Crystal & Symmetry & Case & Functional & Remark & Result & measured \\
\hline
L12 Pt₃In & - & +2.25% uniaxial strain along [111], other dimensions held & optB88-vdW & - & calculated VBM–CBM gap 0.0 eV & unstrained Pt3In (Cu3Au type, Pm-3m): band gap = 0 eV (a metal, no gap) \\
SrBa3S4 & R-3m & - & PBEsol & - & Θ_D (elastic) 268.5 K & - \\
Ca1 Rh2 Sn2 Sr1 & #74 & - & AM05 & doubtful: it includes the strain energy of another functional's geometry & heat of formation -0.6 eV/atom & - \\
NaAlZrO4 & I-4 & - & r2SCAN & - & harmonic mean of the directional hole effective masses 3.429 m_0 & - \\
As2 B3 In1 P1 Sb1 & #6 & - & HSE06 & - & mean density of states in a window of roughly ±0.2 eV centred on E_F 0.163 states/eV per atom & - \\
Cd1 S2 Sn1 & #186 & - & MS2 & - & harmonic mean of the directional hole effective masses 0.931 m_0 & - \\
Al3Ni2 & Immm & - & optB88-vdW & - & mean density of states in a window of roughly ±0.2 eV centred on E_F 0.424 states/eV per atom & - \\
KRbRuO2Cl4 & I-4m2 & - & LDA & - & orientationally averaged electronic relative permittivity ε_r,∞ 3.167; n_∞ (orientational average) 1.780 & - \\